Calculated properties

Formula & Symmetry & Theory & V/N [Å3/atom] \\
\hline
In$_4$BAs$_3$Sb$_2$ & No. 8 & HSEsol+SOC & 26 \\